Task: estimate the DFT-r2SCAN result for ScHf2Ti6N11 [P-1].
Answer: formation energy per atom -1.80 eV per atom

Task: estimate the the study of adsorption in HSE06+D4 (starting from r2SCAN's structures) result for a (001)-oriented Ba4IrO7 surface [P-1].
Answer: energy of adsorption of H2O from the D4-corrected HSE06 hybrid functional -0.80 eV

Task: estimate the DFT-r2SCAN result for BiO2 [P2/c].
Answer: shear modulus of elasticity 49 GPa and elastic modulus 127 GPa

Task: estimate the r2SCAN+rVV10 result for Cs2Sb3As3Te [P-1].
Answer: crystal density 4.40 g/cm³, decomposition energy (negative if stable) 111 meV per atom and cohesive energy per atom 2.73 eV per atom

Q: What does DFT-r2SCAN give for Al2BiSb [I-42d]?
A: The crystal density is 5.19 g/cm³, the decomposition energy (negative if stable) is 3 meV per atom and the cohesive energy per atom is 3.14 eV per atom.

Task: estimate the r2SCAN+rVV10 result for Sc3TaC3 [C2/m].
Answer: crystal density 6.00 g/cm³, decomposition energy (negative if stable) 5 meV per atom, cohesive energy per atom 7.04 eV per atom and density of states at the Fermi level 0.25 per eV per atom

Q: What does DFT-r2SCAN give for Sc7C5 [C2/m]?
A: The specific surface energy of the easiest face in its most favourable termination is 0.94 J m-2 and the work function Φ for the most stable facet and termination is 3.31 eV.

Q: What does DFT-r2SCAN give for the (111) surface of TiRe [Pm-3m]?
A: The surface energy is 3.07 J m-2.

Task: estimate the DFT-r2SCAN result for a (110)-oriented NiCu2Be2 surface [P4/mbm] (spin-restricted).
Answer: surface energy 1.77 J m-2

Task: estimate the r2SCAN+U result for Mg3RuW4O16 [P-1].
Answer: compression modulus 164 GPa

Task: estimate the DFT-r2SCAN result for the (3-1-21) surface of Co4AlSi3 [R3].
Answer: surface energy 2.27 J m-2

Task: estimate the DFT-r2SCAN result for a (010)-oriented NiPtSi2 surface [Pmc21] (spin-restricted).
Answer: surface energy 1.75 J m-2